DFT results

When FeNi2 (#63) is calculated with HSE06 hybrid DFT, the density of states within about 0.2 eV of the Fermi energy is 0.247 states/eV per atom, the spin polarization ratio near the Fermi energy is -20.58 % and the maximum site-projected spin moment is 3.402 μB. We ran SOGGA on ordered TaPtSi0.25Ge0.75 (#8) and found that its formation enthalpy is -0.48 eV per atom. We ran BEEF-vdW on CaTiSb2 (#166) and found that its density of states within about 0.4 eV of the Fermi energy is 0.506 states/eV per atom. When the (101) surface of TaCu5 (P4/mmm) (10.5 Å film) is calculated with HSE06 hybrid DFT (remark: doubtful: it includes the strain energy of another functional's geometry), the surface energy per unit area is 1.81 J/m2. When CaZnTa2N2O4 (#121) is calculated with HSE06 hybrid DFT, the calculated density is 7.936 g/cm^3, the average nearest-neighbor distance ⟨d_NN⟩ is 2.084 angstrom, the average distance between Ca and its 8 nearest neighbours is 2.583 angstrom and the average distance between Zn and its 8 nearest neighbours is 2.506 angstrom. Measurements on undoped BaSnO3 (perovskite, Pm-3m) find a band gap of 3.1 eV. We ran DFT-LDA on the P(Sn) defect in cubic BaSnO3 (1 out of 8) and found that its theoretical max. energy gap near E_F is 0.513 eV and its theoretical E_gap (HOMO-LUMO) is 0.000 eV. When the Bi(Te) defect (site 3 of 5) in Ge7S2Te5 (#8) (1 out of 15) is calculated with HSE06 hybrid DFT, the theoretical max. energy gap near E_F is 0.579 eV and the theoretical E_gap (HOMO-LUMO) is 0.000 eV. We ran r²SCAN+SOC on the (010) surface of Hf5Zn (Cmmm) (19.4 Å film) (remark: doubtful: it includes the strain energy of another functional's geometry) and found that its surface energy per unit area is 2.13 J/m2. We ran HSE06 hybrid DFT on the neutral V(B) defect in LiCa4B3N6 (#229) (relative to the pure elements, supercell of 28 atoms) (remark: doubtful: it includes the strain energy of another functional's geometry) and found that its formation enthalpy is 5.06 eV. When SrBi2O6(11-20) surface (#162) (film 8.4 angstroms in thickness) is calculated with HSE06@PBE, the theoretical E_g (direct) is 2.304 eV. We ran DFT (PBEsol) on Tl2ZrCl4Br2 (C2/m) and found that its incompressibility is 11 GPa. Measurements on undoped Mg2SiO4 (forsterite, Pnma) find a band gap of 8.4 eV (single crystal). We ran DD-r²SCANH on the Pd(Si) defect in Mg2SiO4 (#36) (Pd doping level: 25%) and found that its theoretical max. energy gap near E_F is 4.641 eV and its theoretical E_gap (HOMO-LUMO) is 4.641 eV. We ran DFT (PBEsol) on the K(Ba) defect in BaRhIrSn2 (#119) (1 out of 5) and found that its density of states within about 0.4 eV of the Fermi energy is 0.400 states/eV per atom. When the neutral V(Se) defect (4-fold site) in Cr3Se4 (#2) (28-atom supercell) is calculated with r2SCAN meta-GGA, the density of states within about 0.4 eV of the Fermi energy is 0.335 states/eV per atom, the net magnetic moment of the simulation cell (spin only) is 0.054 μB and the maximum site-projected spin moment is 3.258 μB. When Mn2TiSe4 (#8) is calculated with DFT (PBEsol) (remark: without LO-TO splitting), the highest phonon wavenumber at q = 0 (without LO–TO splitting) is 323 cm-1. When the (10-10) surface of ScAuIn (P-62m) (4.4 Å film) is calculated with r²SCAN+SOC, the work function Φ is 4.07 eV. We ran r²SCAN+rVV10 on the N(C) defect in TiCrC2 (#194) (1 out of 16) and found that its substitutional energy is -1.43 eV. When the Ge(Ga) defect (site 3 of 4) in CdGa5Al5O16 (#8) (1 out of 5) is calculated with HSE06 hybrid DFT, the theoretical max. energy gap near E_F is 1.815 eV, the theoretical E_gap (HOMO-LUMO) is 0.333 eV, the net magnetic moment of the simulation cell (spin only) is 1 μB and the maximum site-projected spin moment is 0.236 μB. We ran HSE06 hybrid DFT on the neutral Zr(i) defect in ZrSi2C3 (#25) (relative to the pure elements, supercell of 24 atoms) (remark: doubtful: it includes the strain energy of another functional's geometry) and found that its formation enthalpy is 1.95 eV. We ran HSE12 on a neutral Sr vacancy in BaSr2Ag6 (P6/mmm) (27-atom cell) and found that its density of states within about 0.4 eV of the Fermi energy is 0.311 states/eV per atom. We ran DFT (PBEsol) on PtAu4Ag4(001) surface (#139) (film 6.2 angstroms in thickness) (remark: doubtful: the k-mesh, or the interpolation on it, may be too coarse) and found that its density of states within about 0.2 eV of the Fermi energy is 0.313 states/eV per atom. We ran r²SCAN+SOC on Pt4In(100) surface (#87) (film 12.5 angstroms in thickness) and found that its density of states within about 0.2 eV of the Fermi energy is 0.776 states/eV per atom. We ran HSE06 hybrid DFT on Ca6SSe3Te2 (#12) and found that its average distance between Ca and its 6 nearest neighbours is 3.032 angstrom. When As substituting for Si in SrCu3Si2 (P63/mmc) (1 in 12) is calculated with DFT-LDA, the density of states within about 0.4 eV of the Fermi energy is 0.377 states/eV per atom.